According to PBEsol, ZrWC2 in R-3m, no. 166 has a formation energy of -0.53 eV atom⁻¹.